First-principles data

compound & symmetry & functional & result \\
\hline
TmGd2Ag3Ga8 & No. 71 & PBE+U & E_f -0.43 eV atom⁻¹ \\
PtNi3GeSi3 & No. 6 & GGA-PBEsol & length of lattice vector a 5.277 Å; b-axis lattice constant 3.434 Å; unit cell dimension c 5.712 Å; crystal density 8.473 g/cm3; nearest-neighbor distance averaged over all atoms 2.317 Å; lattice parameter β (conventional cell) 90.11 ° \\